Computed values

Formula & Symmetry & System & Functional & Remark & Result \\
\hline
Ni3S2 & - & (10-11) film, about 8 Å thick, with V for the outermost Ni & PBE & - & density of states N(E) averaged over approximately E_F ± 0.2 eV 0.821 states/eV per atom; electron spin polarization in an energy window around E_F 44.95 %; highest spin magnetic moment among all atomic sites 1.819 Bohr magnetons \\
AgMg2 & - & slab model of the (001) surface, ≈10 Å thick, Mg → Li substitution at the outermost Mg sites & PBE+D4 & doubtful & density of states N(E) averaged over approximately E_F ± 0.2 eV 0.341 states/eV per atom \\
Te & Pm-3m & (001) surface, 12.8 Å film & r²SCAN & - & density of states N(E) averaged over approximately E_F ± 0.2 eV 0.523 states/eV per atom \\
Al2Ce2GeSi & Imm2 & - & PBE & doubtful & density of states N(E) averaged over approximately E_F ± 0.2 eV 2.066 states/eV per atom \\
Co2Mn & P-3m1 & - & PBEsol & - & density of states N(E) averaged over approximately E_F ± 0.2 eV 1.536 states/eV per atom; average Fermi velocity 2.864 10⁵ m/s \\
CuPtCo2(110) slab & Pmmm & film 6.3 angstroms in thickness & PBEsol & - & density of states N(E) averaged over approximately E_F ± 0.2 eV 1.163 states/eV per atom; electron spin polarization in an energy window around E_F -71.42 %; highest spin magnetic moment among all atomic sites 1.817 Bohr magnetons \\
CrMoSi2 & P2_1 & - & PBEsol & - & density of states N(E) averaged over approximately E_F ± 0.2 eV 0.891 states/eV per atom \\
BaCoMnGe2 & Fdd2 & - & r²SCAN & - & density of states N(E) averaged over approximately E_F ± 0.2 eV 0.629 states/eV per atom; electron spin polarization in an energy window around E_F 4.16 %; highest spin magnetic moment among all atomic sites 3.448 Bohr magnetons \\